{"compound": "clean α-quartz SiO2(0001) with siloxane-bridge termination", "system": "etch step (*O)3SiF + HF(g) + NH3(g) → (*O)2SiF2 + *OH + NH3(g) (HF breaking the Si-O back bond, with NH3 as the proton's relay; once the site has reacted with 1 HF), 1.44 nm² cell", "method": "transition-state theory on rev-vdW-DF2//r²SCAN+rVV10", "remark": "r2SCAN+rVV10 missed its lab check on barriers; the products lie above the transition state", "log10 of the rate constant of crossing the barrier in s⁻¹ (from the adsorbed state, 25 °C)": 8.2, "log10 of the rate constant of crossing the barrier in s⁻¹ (from the adsorbed state, 250 °C)": 9.4, "log10 of the rate constant of crossing the barrier in s⁻¹ (from the adsorbed state, 600 °C)": 10.0}